Calculated properties

Calculations on the clean (10-10) surface of GaN following HCl adsorption to a coverage of 4.1 molecules/nm² (0.99 nm² slab cell) with r2SCAN+rVV10 (remark: from a provisional projection) yield an average Cl–Ga ICOHP of added Cl bonded to 1 Ga of -6.89 eV and a mean Cl-Ga bond order (ICOBI) for added Cl bonded to 1 Ga of 0.86.
Calculations on hydroxylated β-Ga$_2$O$_3$(010) (starting terminal/bridging OH = 5.8/5.8 nm⁻²) with Cl substituting for OH at a coverage of 8.7 Cl nm⁻² (1.37 nm² slab cell) with r2SCAN+rVV10 (remark: a rebuilt layer, which a real surface needn't reach; from a provisional projection) yield an average Cl–Ga ICOHP of added Cl bonded to 1 Ga of -7.19 eV and a mean Cl-Ga bond order (ICOBI) for added Cl bonded to 1 Ga of 0.91.
With r2SCAN+rVV10, we obtain for the GaAs(110) surface carrying 13.3 adsorbed chlorine atoms per nm², with no adsorbates beforehand (1.35 nm² slab cell) (remark: a rebuilt layer, which a real surface needn't reach; from a provisional projection) an average Cl–Ga ICOHP of added Cl bonded to 1 Ga of -6.77 eV and a mean Cl-Ga bond order (ICOBI) for added Cl bonded to 1 Ga of 0.91.